First-principles data

monoclinic P21/c Hf0.5Zr0.5O2 with 12.5% cation-site Ga doping and 3.12% of O sites vacant for charge compensation, stress-free, one quasi-random Hf14Zr14Ga4O62 cell; DFT (LDA); mean static permittivity (at fixed strain): 17.8; lowest principal static permittivity (at fixed strain): 15.6; middle principal static permittivity (at fixed strain): 18.1; highest principal static permittivity (at fixed strain): 19.8
gas-phase reaction SbH2(NHMe) → SbH3 + HN=CH2; PBE0-D3(BJ) (remark: not checked against measurements); reaction enthalpy at 298 K: 96.8 kJ/mol; reaction entropy at 298 K and 1 bar: 143 J/(mol K)
Ta3AlC2 (P63/mmc); DFT (r2SCAN) (remark: not checked against measurements); share of the Fermi surface area (closed hole pockets): 47 %; share of the Fermi surface area (closed electron pockets): 52 %
bare anatase TiO2(101), ordered monolayer of the phosphonic acid C12H11O3P (R-PO(OH)2 → RPO3H* + H*, R = biphenyl-4-yl, H* on a surface anion); rev-vdW-DF2 (remark: this kind of calculation missed its lab check; at one density or more, not every molecule is bonded to the surface; at one density or more, protons moved, so the layer isn't quite the equation's product); packing density with the lowest energy per molecule (out of 2.58, 3.45 and 5.17): 3.45 molecules/nm²
hexagonal lanthanum oxide (P-3m1, no. 164), nitrogen substitutional on oxygen, on the 1a site with 6 La + 6 O neighbours at a mean 2.94 Å; hybrid DFT (HSE06) (remark: r2SCAN misplaces the host's 4f levels; the host's gap may be too narrow; not checked against measurements); transition level above valence band (+3/+2): 1.58 eV; transition level below conduction band (+3/+2): 3.70 eV; transition level above valence band (0/-1): 2.30 eV; transition level below conduction band (0/-1): 2.97 eV
α-Al2O3 (R-3c), Ge on Al's site next to interstitial H, charge -1, spin 1/2, about C3 symmetry, nucleus: O with 4 Al at 1.84 to 1.99 Å, 5.09 Å from the atom with the most spin, mean of 3 alike; hybrid DFT (HSE06); isotropic ¹⁷O hyperfine coupling a: -3.28 MHz; axial ¹⁷O hyperfine coupling b (A∥ = a + 2b): -0.55 MHz; quadrupole coupling eQVzz/h of ¹⁷O: 2.77 MHz; field-gradient asymmetry η: 0.47; net spin on the atom (in its Voronoi cell): 0.003 electrons; net p spin on the atom (in its PAW sphere): 0.002 electrons
HF adsorbed on graphite(0001), coverage 0.77 per nm², intact; r2SCAN+rVV10; shortest nonbonded distance from adsorbate H to surface C: 2.19 Å; largest change in F-H bond length on adsorption: 0.006 Å
dangling bond of Si3≡Si• type near the Si(001)/Al2O3 interface, 0.9 Å into the Si from interface 1, the upper (001) face of Si against Al2O3; TASK (remark: one site in one model; the same calculation in HSE06 failed its lab check); effective correlation energy U (charge 0): 0.62 eV
tetragonal (P42/nmc) Hf0.5Zr0.5O2 with uncompensated O vacancies on 3.12% of the O sites, stress-free, one quasi-random Hf16Zr16O62 cell; DFT (PBEsol) (remark: the same calculation in r2SCAN+rVV10 missed its lab check); energy relative to the polar Pca21 phase: 42.9 meV per formula unit
bare Si(100) p(2x2) slab with tilted dimers, recoil ejection of Si from the surface, kick along the outward normal to the Si atom, which has 3 Si-Si bonds to the surface and is outermost, 1.18 nm² cell at 0 K, one trajectory after a recoil of 8.431 eV; r2SCAN molecular dynamics; magnetic moment within the Si's atomic spheres (at 76.47 fs): 0.52 μB; magnetic moment within the Si's atomic spheres (at 93.85 fs): 0.55 μB; magnetic moment within the Si's atomic spheres (at 112.26 fs): 0.56 μB
the gas-phase dissociation NiFCl → NiF + Cl; ωB97M-V//ωB97X-D3(BJ) (remark: not checked against measurements); bond dissociation energy at 0 K: 4.13 eV
amorphous Si3N4 film surface with NH2 and NH site densities of 4.3 and 4.3 nm⁻², respectively, H2 adsorbed on a full inhibitor layer of butanoic acid (bound by nPrCOOH + NH2* → C4H7O2* + NH3; 4.3 per nm²), 1.16 nm² cell, gas at 10 Pa; transition-state theory on r2SCAN+rVV10 (remark: this method missed its lab check on layers' densities and losses; one patch of a glass that a learned potential made; the slab has a lower form); log10 of the equilibrium fractional coverage by the intact molecule, ignoring reactions (250 °C): -7.6
ZrIn2 (I41/amd, no. 141), r2SCAN structure; r2SCAN+SOC; ballistic conductance per area (across the (001) plane): 0.256 ×10¹⁵ S/m²; ballistic conductance per area (across the (100) plane): 0.322 ×10¹⁵ S/m²; ballistic conductance per area (across the (110) plane): 0.324 ×10¹⁵ S/m²; ballistic conductance per area (across the (101) plane): 0.320 ×10¹⁵ S/m²; ballistic conductance per area (across the (111) plane): 0.323 ×10¹⁵ S/m²
bare Ru(0001) surface, C atom (in C12H13Ru; bonded to 2 H and 2 C; one of 2 alike) of reacted (benzene)(1,3-cyclohexadiene)ruthenium (split into C12H13Ru (on Ru) and H (on Ru)), coverage 0.99 per nm²; r2SCAN ΔSCF on r2SCAN+rVV10 geometries (remark: not checked against measurements; other products may be lower; the hole is probably overscreened in this small cell; a charge-transfer final state, so the main line may lie higher); core-level C 1s binding-energy shift (relative to C bonded to 2 H and 2 C in gaseous Ru(C6H6)(chd), after adding the adsorbate-free surface's work function): 0.32 eV; final-state (screening) part of the C 1s shift (relative to C bonded to 2 H and 2 C in gaseous Ru(C6H6)(chd), after adding the adsorbate-free surface's work function): -1.59 eV
2×1 reconstruction of the Si0.5Ge0.5 (100) surface terminated with one chlorine per dimerized atom, reaction PCl3 → PCl2* + Cl* (opening one of the surface's Si-Ge bonds), 1.22 nm² cell, gas at 10 Pa; transition-state theory on r2SCAN+rVV10 (remark: this method missed its lab check on sticking probabilities; one random arrangement of the alloy; the product can fall back, so it assumes a further step that takes 1 s); log10 of the net rate per site in s⁻¹, ignoring competing reactions (150 °C): -22.4; log10 of the net rate per site in s⁻¹, ignoring competing reactions (250 °C): -20.6; log10 of the net rate per site in s⁻¹, ignoring competing reactions (350 °C): -19.3; log10 of the net rate per site in s⁻¹, ignoring competing reactions (450 °C): -18.4
pristine am-InGaZnO4 surface, surface O atom (bonded to Ga, In and Zn; 2.5 Å below the adsorbate-free surface's top heavy atom) beside reacted ZnMe2 (split into CH3Zn (on O) and CH3 (on In)), coverage 0.86 per nm²; r2SCAN on r2SCAN+rVV10 geometries (remark: one small patch, and a learned potential made the glass; other products may be lower); Bader charge of O (ground state): -1.27 e; Bader charge of O (with the core hole, counting its charge): -0.80 e
MoO2Cl2_ads + SiH3_ads → MoO2Cl_ads + SiH3Cl_ads over Mo(321); harmonic transition-state theory on rev-vdW-DF2 (remark: this method missed its lab check on barriers; only an estimate, as no saddle converged; further bonds break past the saddle); log10 of the forward rate constant in s⁻¹ (200 °C, per site at unit coverages): -4.0; log10 of the forward rate constant in s⁻¹ (300 °C, per site at unit coverages): -0.8; log10 of the forward rate constant in s⁻¹ (400 °C, per site at unit coverages): 1.5; log10 of the backward rate constant in s⁻¹ (300 °C, per site at unit coverages): 8.9
Ru on Si's site in a stack of amorphous SiO2 between Ru(0001) electrodes with 1.1 more O per nm², 2.1 Å from the electrode's outer plane at interface 1, at a site bonded to 4 O, 10.5×10¹³ per cm²; LAK (remark: one site in one model; includes another atom's leaving its site; only its sign was checked against measurements); shift of the electron barrier (positive if the effective work function rises): 0.77 eV
CsCl-type HfOs, r2SCAN structure; LAK; ballistic conductance per area (across the (001) plane): 0.203 ×10¹⁵ S/m²; ballistic conductance per area (across the (110) plane): 0.209 ×10¹⁵ S/m²; ballistic conductance per area (across the (111) plane): 0.211 ×10¹⁵ S/m²
SiO2 (amorphous, 4.1 surface OH per nm²), C atom (in C4H10O2Si; bonded to 3 H and C; one of 2 alike) of the adsorbed product of the step O-H* + O-Si(OEt)3* → (O)2Si(OEt)2* + EtOH (earlier: Si(OEt)4 binds at O-H and loses OEt as EtOH), coverage 0.69 per nm²; PBEsol ΔSCF on r2SCAN+rVV10 geometries (remark: its lab check passed, but had no case like this; one small patch, and a learned potential made the glass; the surface is metastable, as it has a lower form; the product may have lower forms); core-level C 1s binding energy (from the vacuum level of the adsorbate-free surface, calibrated to one measured line): 290.52 eV
amorphous In-Zn-O with In:Zn = 1:1, O atom (neighbours Zn at 2.01 Å (which has 4 O), In at 2.12 Å (5 O), In at 2.24 Å (5 O)), defect-free, quenched sample 1, 1 eV broadening, energy scale calibrated to ZnO's measured peak; r2SCAN with a full core hole (remark: not checked against measurements; a learned potential made the glass); peak cross-section of the O K-edge absorption (1st of 2 peaks): 1.04 Mb; peak cross-section of the O K-edge absorption (2nd of 2 peaks): 0.62 Mb
Ca–Hg pair (neutral atoms, isolated), lowest electronic state found, relative to the separate atoms; scalar-relativistic PBE0 (remark: not checked against measurements); interaction energy (0.3 Å apart): 9119.3 eV; interaction energy (0.35 Å apart): 6131.8 eV; interaction energy (0.4 Å apart): 4231.2 eV; interaction energy (0.45 Å apart): 2994.7 eV; interaction energy (0.5 Å apart): 2178.0 eV; interaction energy (0.6 Å apart): 1231.1 eV
the gas-phase reaction SiH3Cl → SiHCl + H2; r2SCAN+rVV10//PBE0-D3(BJ) (remark: not checked against measurements); reaction enthalpy at 298 K: 210.4 kJ/mol
pristine W(110), MoCl5 adsorbed on a full inhibitor layer of butyltrihydroxysilane (bound by Si(nBu)(OH)3 → SiC4H11O3* + ½ H2; 5.4 per nm²), 1.48 nm² cell; rev-vdW-DF2//r2SCAN+rVV10 (remark: not checked against measurements; the adsorbed precursor is ionized, so this holds only at about one per cell); molecular adsorption energy (negative if bound): -1.58 eV
4H-silicon carbide, bismuth substitutional on silicon, on the 2b site with 4 C neighbours at a mean 1.89 Å; DD-RSH-CAM; distance from the Bi atom to its nearest neighbour, C (charge +1): 2.12 Å; displacement of the Bi atom from the lattice site (charge +1): 0.00 Å
aqueous equilibrium [VO(OH)3] + H3PO4 + H2O ⇌ [VO2(H2PO4)(H2O)3], ligand, in any protonation state: phosphate; PBE0-D3(BJ)/SMD//B3LYP-D4 with 12 explicit outer waters (remark: not checked against measurements, and ωB97M-V/SMD's mean absolute error on binding constants is 1.8 log units); log10 of the equilibrium constant at 25 °C: -4.4
one Ar atom on free-standing graphene with a six-atom hole (one ring) whose 6 rim atoms are replaced by O; rev-vdW-DF2 on r2SCAN+rVV10 geometries (remark: r2SCAN+rVV10 missed its lab check on the few such cases measured; partly strain, at r2SCAN+rVV10's lattice constant); energy relative to the free gas (at the transition state for passing through): 0.41 eV; barrier to pass through the sheet from its physisorption well: 0.52 eV
tetragonal P42/nmc ZrO2 with V substituting 12.5% of the cation sites and N substituting 6.25% of the anion sites, stress-free, one quasi-random Zr28V4O60N4 cell; DFT (LDA) (remark: not checked against measurements; the tetragonal cell is distorted, and is tetragonal only on average); shortest edge of the pseudocubic cell: 5.004 Å; middle edge of the pseudocubic cell: 5.017 Å; longest edge of the pseudocubic cell: 5.174 Å
gaseous InCl2(OCH2CF3), name: dichloro(2,2,2-trifluoroethoxo)indium; ωB97M-V//ωB97X-D3(BJ); In 5s share of the extra electron's orbital in the relaxed anion: 40 %; Cl 3p share of the extra electron's orbital in the relaxed anion: 22 %; In 5p share of the extra electron's orbital in the relaxed anion: 21 %; O 2p share of the extra electron's orbital in the relaxed anion: 8 %; share of the extra electron's orbital in the relaxed anion that lies outside the free atoms' occupied shells: 6 %; root-mean-square radius of the extra electron's orbital in the relaxed anion: 2.1 Å
ruthenium aluminide (Pm-3m, no. 221), free-standing 0.75 nm thick (100) film, 5 atomic layers, both faces Al-terminated, with 5.6 H atoms/nm² adsorbed in an ordered layer on the top face, 300 K, current along [010], by projection on atomic spheres; DFT (r2SCAN); share of the ballistic conductance (on the adsorbed H): 0.3 %; share of the ballistic conductance (layer 1 from the top, Al): 2.0 %; share of the ballistic conductance (layer 2 from the top, Ru): 63.6 %; share of the ballistic conductance (layer 3 from the top, Al): 1.4 %; share of the ballistic conductance (layer 4 from the top, Ru): 31.3 %; share of the ballistic conductance (layer 5 from the top, Al): 1.3 %
isolated slab with 8 metal-atom layers built from bulk P42/nmc HfO2 in the (112) orientation, indexed on a 3.6 × 3.6 × 5.2 Å cell, with 1 × (O replaced by NH) on each face per 36 Å² cell; LDA on r2SCAN+rVV10 geometries (remark: not checked against measurements; it may have no barrier to the lower form; sensitive to the arrangement of H; only metastable); magnitude of the difference between its faces' vacuum levels: 0.00 eV
the reaction CHCO* → CH* + CO* on Rh(211); rev-vdW-DF2 (remark: this method missed its lab check); activation barrier from the adsorbed reactant: 0.64 eV